Crystal, System, Functional, Remark, Δlog₁₀(uptake rate) at 250 °C (bare Si minus SiO2), Δlog₁₀(uptake rate) at 400 °C (bare Si minus SiO2), Δlog₁₀(uptake rate) at 550 °C (bare Si minus SiO2)
"Si(100) (bare, buckled dimers, p(2×2)) vs. SiO2 (amorphous, 4.1 OH nm⁻²)", "initial uptake of SnCl4 with no inhibitor, precursor gas at 10 Pa", transition-state theory on rev-vdW-DF2//r2SCAN+rVV10 (no better than guessing on published processes), "this method missed its lab check on sticking probabilities; first steps on ideal surfaces, not a film's selectivity; one patch of a glass that a learned potential made; the slab has a lower form; this approach missed its lab check on selectivity; uptake on SiO2 may be too low; uptake on bare Si may be too high", 5.5, 5.2, 5.0